Calculated properties

DFT (PBEsol) predicts that the palladium lithium antimonide Pd5Li2Sb (I4/mmm) has a volume of 14.2 A^3/atom. optB88-vdW predicts that SnSeO5 (C2/c) (external pressure of 6 GPa) has a conduction-band effective mass of 0.60 mₑ. PET-OMAD-S (machine-learned potential) predicts that Mo3Al4 intermetallic (I4/mmm) (remark: without LO-TO splitting) has a highest optical phonon frequency at Γ of 350 1/cm. r2SCAN meta-GGA gives yttrium ruthenate pyrochlore (-3% biaxial strain parallel to (001)) a calculated density of 6.444 g/cm3, a mean distance to the closest neighbouring atom of 2.036 angstrom, a minimum distance from O to its nearest neighbors of 1.978 angstrom, a maximum distance from O to its first-shell neighbors of 2.177 angstrom and a lattice strain perpendicular to the (001) planes of 2.683 %.